First-principles data

Crystal & Symmetry & Case & Method & net spin magnetization summed over all Hf sites [electrons] & net spin magnetization summed over all N sites [electrons] & net spin magnetization summed over all O sites [electrons] & net spin magnetization summed over all W sites [electrons] & net spin magnetization summed over all Zr sites [electrons] \\
\hline
HfZrO$_{4}$ & No. 7 & $\mathrm{N_{O}}$-$\mathrm{W_{Hf}}$ pair, polar orthorhombic phase, Hf and Zr in alternate (001) planes, charge 0, spin 1/2, on the O site with 2 Hf and 1 Zr at a mean 2.11 Å, about C1 symmetry & HSE06 hybrid DFT & 0.01 & -0.04 & 0.20 & 0.80 & 0.03 \\